We ran DFT-r2SCAN on wurtzite AlN with Zn on 12.5% of the cation sites and W on 4.17% of the cation sites (stress-free, one quasi-random Al40Zn6W2N48 cell, single domain) (remark: not checked against measurements) and found that its piezoelectric stress constant e33 is 1.49 C m⁻², its piezoelectric stress constant e31 is -0.53 C m⁻², its piezoelectric stress constant e15 is -0.27 C m⁻² and its e31,f is -1.02 C m⁻².
When wurtzite-structure AlN with 8.33% of its cation sites occupied by In ((0001) film at -1% biaxial strain, one quasi-random Al44In4N48 cell, single domain) is calculated with DFT-PBEsol (remark: not checked against measurements), the piezoelectric stress constant e33 is 1.32 C m⁻², the piezoelectric stress constant e31 is -0.68 C m⁻², the piezoelectric stress constant e15 is -0.43 C m⁻² and the e31,f is -1.06 C m⁻².
When HfO2 (polar orthorhombic Pca2₁) doped with Gd on 6.25% of the cation sublattice and charge-balanced by vacancies on 1.56% of O sites ((111) film at +1% biaxial strain, one quasi-random Hf30Gd2O63 cell, single domain, axis 1 the long one and 3 along the polarization as counted from fluorite) is calculated with DFT (LDA) (remark: not checked against measurements), the piezoelectric stress constant e33 is -1.32 C m⁻², the piezoelectric stress constant e31 is -1.28 C m⁻², the piezoelectric stress constant e32 is -1.36 C m⁻², the piezoelectric stress constant e15 is -0.15 C m⁻² and the piezoelectric stress constant e24 is 0.70 C m⁻².
We ran r2SCAN+rVV10 on HfO2 (polar orthorhombic Pca2₁) doped with Ni on 6.25% of the cation sublattice and charge-balanced by vacancies on 3.12% of O sites (stress-free, one quasi-random Hf30Ni2O62 cell, single domain, axis 1 the long one and 3 along the polarization as counted from fluorite) (remark: not checked against measurements) and found that its piezoelectric stress constant e33 is -0.88 C m⁻², its piezoelectric stress constant e31 is -0.94 C m⁻², its piezoelectric stress constant e32 is -1.11 C m⁻², its piezoelectric stress constant e15 is -0.07 C m⁻² and its piezoelectric stress constant e24 is 0.61 C m⁻².
We ran DFT-PBEsol on wurtzite GaN with Er on 50% of the cation sites (stress-free, one quasi-random Ga24Er24N48 cell, single domain) (remark: not checked against measurements) and found that its piezoelectric stress constant e33 is 2.42 C m⁻², its piezoelectric stress constant e31 is -0.50 C m⁻², its piezoelectric stress constant e15 is -0.16 C m⁻² and its e31,f is -2.26 C m⁻².
When ZrO2:(Zn,W) in the polar Pca2₁ phase, on 3.12% and 3.12% of cation sites respectively (stress-free, one quasi-random Zr30ZnWO64 cell, single domain, axis 1 the long one and 3 along the polarization as counted from fluorite) is calculated with r2SCAN+rVV10 (remark: not checked against measurements), the piezoelectric stress constant e33 is -1.81 C m⁻², the piezoelectric stress constant e31 is -2.23 C m⁻², the piezoelectric stress constant e32 is -2.08 C m⁻², the piezoelectric stress constant e15 is -0.31 C m⁻² and the piezoelectric stress constant e24 is 0.70 C m⁻².
When orthorhombic Pca2₁ ZrO2 ((001) film at -1% biaxial strain, single domain, axis 1 the long one and 3 along the polarization as counted from fluorite) is calculated with DFT (LDA) (remark: not checked against measurements), the piezoelectric stress constant e33 is -1.49 C m⁻², the piezoelectric stress constant e31 is -0.89 C m⁻², the piezoelectric stress constant e32 is -1.75 C m⁻², the piezoelectric stress constant e15 is -0.10 C m⁻² and the piezoelectric stress constant e24 is 0.84 C m⁻².
We ran DFT-r2SCAN on HfO2 (polar orthorhombic Pca2₁) doped with Ba on 3.12% of the cation sublattice and charge-balanced by vacancies on 1.56% of O sites ((001) film at -1% biaxial strain, one quasi-random Hf31BaO63 cell, single domain, axis 1 the long one and 3 along the polarization as counted from fluorite) (remark: not checked against measurements) and found that its piezoelectric stress constant e33 is -0.98 C m⁻², its piezoelectric stress constant e31 is -1.38 C m⁻², its piezoelectric stress constant e32 is -1.55 C m⁻², its piezoelectric stress constant e15 is -0.19 C m⁻² and its piezoelectric stress constant e24 is 0.61 C m⁻².
We ran DFT-r2SCAN on wurtzite-structure GaN with 33.3% of its cation sites occupied by Yb (stress-free, one quasi-random Ga32Yb16N48 cell, single domain) (remark: not checked against measurements) and found that its piezoelectric stress constant e33 is 1.76 C m⁻², its piezoelectric stress constant e31 is -0.58 C m⁻², its piezoelectric stress constant e15 is -0.29 C m⁻² and its e31,f is -1.53 C m⁻².
When polar orthorhombic (Pca21) HfO2 with Cr on 18.8% of the cation sites and compensating vacancies on 4.69% of the O sites (stress-free, one quasi-random Hf26Cr6O61 cell, single domain, axis 1 the long one and 3 along the polarization as counted from fluorite) is calculated with DFT-PBEsol (remark: not checked against measurements), the piezoelectric stress constant e33 is -1.52 C m⁻², the piezoelectric stress constant e31 is -0.73 C m⁻², the piezoelectric stress constant e32 is -0.92 C m⁻², the piezoelectric stress constant e15 is -0.24 C m⁻² and the piezoelectric stress constant e24 is 0.46 C m⁻².
We ran DFT (LDA) on polar orthorhombic (Pca21) HfO2 with Ni on 3.12% of the cation sites and compensating vacancies on 1.56% of the O sites (stress-free, one quasi-random Hf31NiO63 cell, single domain, axis 1 the long one and 3 along the polarization as counted from fluorite) (remark: not checked against measurements) and found that its piezoelectric stress constant e33 is -1.31 C m⁻², its piezoelectric stress constant e31 is -1.12 C m⁻², its piezoelectric stress constant e32 is -1.25 C m⁻², its piezoelectric stress constant e15 is -0.14 C m⁻² and its piezoelectric stress constant e24 is 0.67 C m⁻².
We ran DFT-PBEsol on wurtzite-structure Al0.67Sc0.33N with 2.08% of its cation sites occupied by Gd (stress-free, one quasi-random Al31Sc16GdN48 cell, single domain) (remark: not checked against measurements) and found that its piezoelectric stress constant e33 is 2.71 C m⁻², its piezoelectric stress constant e31 is -0.75 C m⁻², its piezoelectric stress constant e15 is -0.26 C m⁻² and its e31,f is -2.71 C m⁻².
When polar orthorhombic (Pca21) ZrO2 with uncompensated vacancies on 3.12% of the O sites ((111) film at 0% biaxial strain, Zr32O62 cell, single domain, axis 1 the long one and 3 along the polarization as counted from fluorite) is calculated with DFT (LDA) (remark: not checked against measurements), the piezoelectric stress constant e33 is -2.17 C m⁻², the piezoelectric stress constant e31 is -1.09 C m⁻², the piezoelectric stress constant e32 is -1.66 C m⁻², the piezoelectric stress constant e15 is -0.17 C m⁻² and the piezoelectric stress constant e24 is 0.76 C m⁻².
We ran DFT (LDA) on polar orthorhombic (Pca21) Hf0.5Zr0.5O2 with Sc on 6.25% of the cation sites and compensating vacancies on 1.56% of the O sites ((001) film at +3% biaxial strain, one quasi-random Hf15Zr15Sc2O63 cell, single domain, axis 1 the long one and 3 along the polarization as counted from fluorite) (remark: not checked against measurements) and found that its piezoelectric stress constant e33 is -2.28 C m⁻², its piezoelectric stress constant e31 is -2.72 C m⁻², its piezoelectric stress constant e32 is -1.86 C m⁻², its piezoelectric stress constant e15 is -0.56 C m⁻² and its piezoelectric stress constant e24 is 0.46 C m⁻².
When wurtzite-structure AlN with 8.33% of its cation sites occupied by B (stress-free, one quasi-random Al44B4N48 cell, single domain) is calculated with DFT (LDA) (remark: not checked against measurements), the piezoelectric stress constant e33 is 1.58 C m⁻², the piezoelectric stress constant e31 is -0.63 C m⁻², the piezoelectric stress constant e15 is -0.31 C m⁻² and the e31,f is -1.11 C m⁻².
We ran DFT-r2SCAN on HfO2 (polar orthorhombic Pca2₁) doped with Al on 6.25% of the cation sublattice and charge-balanced by vacancies on 1.56% of O sites ((111) film at -1% biaxial strain, one quasi-random Hf30Al2O63 cell, single domain, axis 1 the long one and 3 along the polarization as counted from fluorite) (remark: not checked against measurements) and found that its piezoelectric stress constant e33 is -1.47 C m⁻², its piezoelectric stress constant e31 is -1.63 C m⁻², its piezoelectric stress constant e32 is -1.65 C m⁻², its piezoelectric stress constant e15 is -0.27 C m⁻² and its piezoelectric stress constant e24 is 0.83 C m⁻².
When hexagonal wurtzite Al0.75Sc0.25N with a cation-site Be fraction of 8.33% and an anion-site O fraction of 8.33% (stress-free, one quasi-random Al32Sc12Be4N44O4 cell, single domain) is calculated with r2SCAN+rVV10 (remark: not checked against measurements), the piezoelectric stress constant e33 is 2.35 C m⁻², the piezoelectric stress constant e31 is -0.56 C m⁻², the piezoelectric stress constant e15 is -0.22 C m⁻² and the e31,f is -1.75 C m⁻².
When Hf0.5Zr0.5O2 (polar orthorhombic Pca2₁) doped with Y on 6.25% of the cation sublattice and charge-balanced by vacancies on 1.56% of O sites ((001) film at -3% biaxial strain, one quasi-random Hf15Zr15Y2O63 cell, single domain, axis 1 the long one and 3 along the polarization as counted from fluorite) is calculated with r2SCAN+rVV10 (remark: not checked against measurements; functionals disagree widely), the piezoelectric stress constant e33 is -0.63 C m⁻².
We ran r2SCAN+rVV10 on the polar Pca2₁ phase of HfO2 with 6.25 cat.% Sr and compensating vacancies on 3.12% of O sites, the Sr filling adjacent cation planes perpendicular to b in turn (stress-free, Hf30Sr2O62 cell, single domain, axis 1 the long one and 3 along the polarization as counted from fluorite) (remark: not checked against measurements) and found that its piezoelectric stress constant e33 is -1.19 C m⁻², its piezoelectric stress constant e31 is -1.66 C m⁻², its piezoelectric stress constant e32 is -1.38 C m⁻², its piezoelectric stress constant e15 is -0.44 C m⁻² and its piezoelectric stress constant e24 is 0.42 C m⁻².
We ran DFT (LDA) on wurtzite AlN with Sc on 50% of the cation sites, with the dopants filling whole columns along c (stress-free, Al24Sc24N48 cell, single domain) (remark: functionals disagree widely) and found that its piezoelectric stress constant e33 is 5.08 C m⁻².
When Zn-Si co-doped wurtzite Al0.75Sc0.25N with 4.17% Zn and 4.17% Si on the cation sites (stress-free, one quasi-random Al32Sc12Si2Zn2N48 cell, single domain) is calculated with DFT-PBEsol (remark: not checked against measurements), the piezoelectric stress constant e33 is 2.31 C m⁻², the piezoelectric stress constant e31 is -0.73 C m⁻², the piezoelectric stress constant e15 is -0.30 C m⁻² and the e31,f is -2.02 C m⁻².
When Mg-W co-doped wurtzite AlN with 6.25% Mg and 2.08% W on the cation sites (stress-free, one quasi-random Al44Mg3WN48 cell, single domain) is calculated with DFT (LDA) (remark: not checked against measurements), the piezoelectric stress constant e33 is 1.85 C m⁻², the piezoelectric stress constant e31 is -0.67 C m⁻², the piezoelectric stress constant e15 is -0.34 C m⁻² and the e31,f is -1.33 C m⁻².
When Zr-doped wurtzite GaN with Zr on 6.25% of cation sites and charge-compensating vacancies on 2.08% of cation sites (stress-free, one quasi-random Ga44Zr3N48 cell, single domain) is calculated with r2SCAN+rVV10 (remark: not checked against measurements), the piezoelectric stress constant e33 is 0.94 C m⁻², the piezoelectric stress constant e31 is -0.41 C m⁻², the piezoelectric stress constant e15 is -0.32 C m⁻² and the e31,f is -0.68 C m⁻².
When polar orthorhombic (Pca21) HfO2 with Sn on 6.25% of the cation sites ((001) film at +2% biaxial strain, one quasi-random Hf30Sn2O64 cell, single domain, axis 1 the long one and 3 along the polarization as counted from fluorite) is calculated with DFT (LDA) (remark: not checked against measurements), the piezoelectric stress constant e33 is -2.32 C m⁻², the piezoelectric stress constant e31 is -2.97 C m⁻², the piezoelectric stress constant e32 is -1.87 C m⁻², the piezoelectric stress constant e15 is -0.53 C m⁻² and the piezoelectric stress constant e24 is 0.45 C m⁻².
We ran r2SCAN+rVV10 on substoichiometric polar Pca2_1 HfO2 with uncompensated oxygen vacancies occupying 3.12% of the O sublattice ((111) film at -2% biaxial strain, Hf32O62 cell, single domain, axis 1 the long one and 3 along the polarization as counted from fluorite) (remark: not checked against measurements) and found that its piezoelectric stress constant e33 is -2.08 C m⁻², its piezoelectric stress constant e31 is -1.12 C m⁻², its piezoelectric stress constant e32 is -1.52 C m⁻², its piezoelectric stress constant e15 is -0.09 C m⁻² and its piezoelectric stress constant e24 is 0.70 C m⁻².
We ran DFT-HSE06 on polar orthorhombic (Pca21) HfO2 with Fe on 6.25% of the cation sites and compensating vacancies on 1.56% of the O sites (stress-free, one quasi-random Hf30Fe2O63 cell, single domain, axis 1 the long one and 3 along the polarization as counted from fluorite) (remark: not checked against measurements) and found that its piezoelectric stress constant e33 is -1.52 C m⁻², its piezoelectric stress constant e31 is -2.34 C m⁻², its piezoelectric stress constant e32 is -1.63 C m⁻², its piezoelectric stress constant e15 is -0.37 C m⁻² and its piezoelectric stress constant e24 is 0.50 C m⁻².
We ran DFT-r2SCAN on wurtzite Al0.67Sc0.33N with Ti on 18.8% of the cation sites and compensating vacancies on 6.25% of the cation sites (stress-free, one quasi-random Al20Sc16Ti9N48 cell, single domain) (remark: not checked against measurements) and found that its piezoelectric stress constant e33 is 5.53 C m⁻², its piezoelectric stress constant e31 is -0.89 C m⁻², its piezoelectric stress constant e15 is -0.05 C m⁻² and its e31,f is -7.48 C m⁻².
When wurtzite Al0.75Sc0.25N with Mg on 4.17% of the cation sites and Zr on 4.17% of the cation sites (stress-free, one quasi-random Al32Sc12Zr2Mg2N48 cell, single domain) is calculated with DFT-PBEsol (remark: not checked against measurements), the piezoelectric stress constant e33 is 2.57 C m⁻², the piezoelectric stress constant e31 is -0.75 C m⁻², the piezoelectric stress constant e15 is -0.29 C m⁻² and the e31,f is -2.43 C m⁻².
When polar o-ZrO2 co-doped with cation-site La (12.5%) and anion-site F (6.25%) (stress-free, one quasi-random Zr28La4O60F4 cell, single domain, axis 1 the long one and 3 along the polarization as counted from fluorite) is calculated with DFT-HSE06 (remark: not checked against measurements), the piezoelectric stress constant e33 is -1.31 C m⁻², the piezoelectric stress constant e31 is -2.23 C m⁻², the piezoelectric stress constant e32 is -1.48 C m⁻², the piezoelectric stress constant e15 is -0.38 C m⁻² and the piezoelectric stress constant e24 is 0.50 C m⁻².
When Si-doped wurtzite Al0.75Sc0.25N with Si on 6.25% of cation sites and charge-compensating vacancies on 2.08% of cation sites ((0001) film at -3% biaxial strain, one quasi-random Al32Sc12Si3N48 cell, single domain) is calculated with r2SCAN+rVV10 (remark: not checked against measurements), the piezoelectric stress constant e33 is 1.43 C m⁻², the piezoelectric stress constant e31 is -0.74 C m⁻², the piezoelectric stress constant e15 is -0.54 C m⁻² and the e31,f is -1.30 C m⁻².
We ran DFT (LDA) on wurtzite-structure Al0.67Sc0.33N with 33.3% of its cation sites occupied by Ga (stress-free, one quasi-random Sc16Al16Ga16N48 cell, single domain) (remark: not checked against measurements) and found that its piezoelectric stress constant e33 is 2.26 C m⁻², its piezoelectric stress constant e31 is -0.69 C m⁻², its piezoelectric stress constant e15 is -0.28 C m⁻² and its e31,f is -2.12 C m⁻².
When Ca-Si co-doped wurtzite AlN with 25% Ca and 25% Si on the cation sites (stress-free, one quasi-random Al24Ca12Si12N48 cell, single domain) is calculated with DFT (LDA) (remark: not checked against measurements; functionals disagree widely), the piezoelectric stress constant e33 is 1.44 C m⁻².